Computed values

At the r2SCAN meta-GGA level, B on Si's site next to interstitial Mn in diamond cubic Si [Fd-3m] (charge 0, Cs but nearly C3v symmetry, atom: the defect's B, with 4 Si and 1 Mn as neighbours) shows a largest principal self-force constant with all other atoms frozen of 15.5 eV/Å², an on-site force constant along the intermediate principal axis (all other atoms fixed) of 9.25 eV/Å² and an on-site force constant along the softest direction (all other atoms fixed) of 9.00 eV/Å².
According to ωB97M-V/SMD//B3LYP-D4, aqueous-phase Si–C scission by NH2O⁻ in the Si(OH)2F-CH2SiH3 cluster model of SiC or SiCO (3 additional explicit waters, etchant concentration 1 mol/L, associative mechanism, alternative to the lowest-energy path located) (remark: this method missed its lab check) has a largest free energy barrier at 25 °C measured from the reactants or any preceding minimum of 141.4 kJ mol⁻¹.
According to LAK on r2SCAN geometries, an In atom (bonded to 5 O; 3.90 Å from the defect) at an O vacancy holding two H (charge +2; as one H on metal and a hydroxyl; the missing O was bonded to 2 In and 2 Zn; nearest metals In at 1.9 Å, Zn at 2.1 Å, Zn at 2.2 Å, In at 2.6 Å and Zn at 3.7 Å) in a-InGaZnO (In:Ga:Zn = 5:1:3) (remark: such values missed their lab check, which had only other elements; a learned potential made the glass) has a ¹¹⁵In NQCC (C_Q) of 284 MHz.
According to harmonic transition-state theory on RPBE//rev-vdW-DF2, the reaction HCOOH* → HCOO* + H* on Mo(110) precovered with 1.7 C6H6 per nm² (1.75 nm² cell) has a log10 of the forward rate constant in s⁻¹ at 200 °C of 9.0, a log10 of the forward rate constant in s⁻¹ at 300 °C of 9.7, a log10 of the forward rate constant in s⁻¹ at 400 °C of 10.2 and a lg(k_rev/s⁻¹) at 300 °C, site-normalised, unit coverages of 0.5.
According to HISS, a pair made of a N-on-O substitution and a Li-on-Zn substitution in ZnGaInO4 [#10] (cation-ordered model, O sublattice site surrounded by 2 Ga + 2 Zn at 2.03 Å on average, spin moment 1 μB at charge +3 and 2 μB at charge +2, higher-energy local minimum at charge +3) (remark: it has rearranged away from the named sites; one charge is never the lowest (negative U); such values missed their lab check) has a vertical PL energy, conduction band electron captured by the defect at q = +3 of 1.97 eV and a vertical valence-band-to-defect transition energy, initial charge +3 of 2.08 eV.
According to HSE06 hybrid DFT, Ni on Sn's site in rutile SnO2 [P42/mnm] (net spin 0 μB at charge 0 and 1 μB at charge -1, in a metastable form at charge -1) (remark: such values missed their lab check) has a Franck–Condon energy E_FC in final charge state 0, from the ground-state geometry of initial charge state -1 of 0.86 eV, a Huang–Rhys factor S for relaxation in charge state 0 from the geometry of charge state -1 of 17, a 1D effective phonon energy ħΩ, charge 0, 0/-1 CCD of 43 meV, a Franck–Condon energy E_FC in final charge state -1, from the ground-state geometry of initial charge state 0 of 0.92 eV, a Huang–Rhys factor S for relaxation in charge state -1 from the geometry of charge state 0 of 19 and a 1D effective phonon energy ħΩ, charge -1, 0/-1 CCD of 42 meV.
At the HSE06 hybrid DFT level, a vacant O site near the interface of (001)-oriented monoclinic ZrO2 on amorphous SiO2 (d = 1.8 Å from interface 2 into the monoclinic ZrO2 layer, site with 3 Zr nearest neighbours) (remark: one site in one model) shows a total spin moment in charge state -2 of 0.00 Bohr magnetons and a d_min(Zr–Zr) across the vacancy, q = -2 of 3.22 Å.
According to ωB97X-D3(BJ), the AlH(CH3)2···CH3SH precursor complex on the gas-phase protolysis pathway to AlH(CH3S)(CH3) + CH4 (calculated as a singlet) has an Al–C distance (bond broken in the reaction) of 1.97 Å, an Al-C Mayer bond order (bond broken by the reaction) of 1.04, a H–S distance (bond broken in the reaction) of 1.34 Å, a H-S Mayer bond order (bond broken by the reaction) of 0.95, an Al-S internuclear distance for the bond formed in going from reactants to products of 2.50 Å and a MBO(Al–S) for the bond formed during the reaction of 0.44.